DFT results

According to DFT-PBEsol, bcc V (biaxial ε∥ = -1%, (001) plane) has a resistivity–mean free path product in the basal plane of 3.340 10⁻¹⁶ Ω m², an out-of-plane (c-axis) ρλ product of 3.386 10⁻¹⁶ Ω m², a strain energy of 1.852 meV/atom and an average in-plane stress (tensile positive) of -2.660 GPa. At the DFT-r2SCAN level, NiAs-type ScTe (-1.2% uniaxial strain parallel to [0001]) shows a resistivity–mean free path product in the basal plane of 31.11 10⁻¹⁶ Ω m², an out-of-plane (c-axis) ρλ product of 12.40 10⁻¹⁶ Ω m², a strain energy of 0.522 meV/atom and a σ (uniaxial, tension positive) of -0.649 GPa. According to DFT-r2SCAN, AlB2-type MgB2 (space group P6/mmm) (-0.8% uniaxial strain along [0001]) has a resistivity–mean free path product in the basal plane of 8.665 10⁻¹⁶ Ω m², an out-of-plane (c-axis) ρλ product of 10.51 10⁻¹⁶ Ω m², a strain energy of 0.445 meV/atom and a σ (uniaxial, tension positive) of -2.301 GPa. According to DFT-PBEsol, γ-TiCu has a resistivity–mean free path product in the basal plane of 9.465 10⁻¹⁶ Ω m² and an out-of-plane (c-axis) ρλ product of 13.54 10⁻¹⁶ Ω m².